Calculated properties

Ni-doped Σ7 (111) twist grain boundary in fcc Cu (substitutional at Cu site, 2.58 solute atoms/nm²) was studied in LAK + Landauer transport (remark: the same calculation in r2SCAN missed its lab check on pure metals' clean boundaries; the solute hardly binds there; the solute's site lies off the boundary plane; the solute changed the boundary's structure; may not be converged), where its change in specific resistance relative to the clean grain boundary equals 0.054 fΩ m², its RA equals 0.158 fΩ m², its mean electron reflection probability equals 15.0 % and its G/A (Landauer) equals 0.9475 ×10¹⁵ S/m².

the Ni-doped Σ7 (321)[-111] symmetric tilt grain boundary of bcc Mo (substitutional at Mo site, 2.69 solute atoms/nm²) was studied in r2SCAN + Landauer transport (remark: this method missed its lab check on pure metals' clean boundaries; may not be converged), where its change in specific resistance relative to the clean grain boundary equals 0.175 fΩ m², its RA equals 0.942 fΩ m², its mean electron reflection probability equals 52.8 % and its G/A (Landauer) equals 0.5611 ×10¹⁵ S/m².

Ag at the Σ3 (111)[1-10] symmetric tilt grain boundary in bcc W (substitutional at W site, 1.44 solute atoms/nm²) was studied in LAK + Landauer transport (remark: the same calculation in r2SCAN missed its lab check on pure metals' clean boundaries; the functionals differ widely on the added resistance; may not be converged), where its change in specific resistance relative to the clean grain boundary equals -0.19 fΩ m², its RA equals 1.48 fΩ m², its mean electron reflection probability equals 52.2 % and its G/A (Landauer) equals 0.3523 ×10¹⁵ S/m².

Ti at the Σ9 symmetric tilt GB in fcc Ir with boundary plane (221) and tilt axis [1-10] (substitutional at Ir site, 4.51 solute atoms/nm²) was studied in PBEsol + Landauer transport (remark: the same calculation in r2SCAN missed its lab check on pure metals' clean boundaries; may not be converged), where its change in specific resistance relative to the clean grain boundary equals 0.272 fΩ m², its RA equals 0.883 fΩ m², its mean electron reflection probability equals 63.5 % and its G/A (Landauer) equals 0.7198 ×10¹⁵ S/m².

Within LAK + Landauer transport, Cl at the (20-21)[1-210] symmetric tilt grain boundary in hcp Ru (substitutional at Ru site, 1.39 solute atoms/nm²) (remark: the same calculation in r2SCAN missed its lab check on pure metals' clean boundaries; may not be converged) is found to have a change in specific resistance relative to the clean grain boundary of 0.080 fΩ m², a RA of 0.546 fΩ m², a mean electron reflection probability of 45.2 % and a G/A (Landauer) of 0.8267 ×10¹⁵ S/m².

Si substituting for Al at the Σ5 (310)[001] symmetric tilt grain boundary in θ-CuAl2 (2.2 solute atoms per nm²) was studied in PBEsol + Landauer transport (remark: the same calculation in r2SCAN missed its lab check on pure metals' clean boundaries; may include another fault beside the boundary; may not be converged), where its change in specific resistance relative to the clean grain boundary equals 0.064 fΩ m², its RA equals 0.511 fΩ m², its mean electron reflection probability equals 32.8 % and its G/A (Landauer) equals 0.6424 ×10¹⁵ S/m².

Within r2SCAN + Landauer transport, W substituting for Si at the Σ5 (310)[001] symmetric tilt grain boundary in fluorite CoSi2 (1.12 solute atoms per nm²) (remark: this method missed its lab check on pure metals' clean boundaries; a lower structure may exist; may not be converged) is found to have a change in specific resistance relative to the clean grain boundary of 0.090 fΩ m², a RA of 2.44 fΩ m², a mean electron reflection probability of 66.0 % and a G/A (Landauer) of 0.2702 ×10¹⁵ S/m².